Computed values

When the reaction In-O + HBr → In-Br + H-O of one molecule with one In-O bond in In₂O₃ with an amorphous structure (at one 2.06 Å bond picked for a low transition state, with the attacked In bonded to 5 O, and the leaving O to 3 In at angles of 119° and 122° to the bond, in the product) is calculated with r2SCAN+rVV10 (remark: a learned potential made the glass; other bonds change too; the molecule falls apart with no barrier; the attacked bond doesn't fully break), the distance of the departing oxygen atom from the attacked indium atom is 2.12 Å, the distance between the attacked In and the Br of the molecule is 3.04 Å, the distance between the Br of the molecule and the transferred H is 2.66 Å and the distance between the leaving-group oxygen and the transferring hydrogen is 1.00 Å.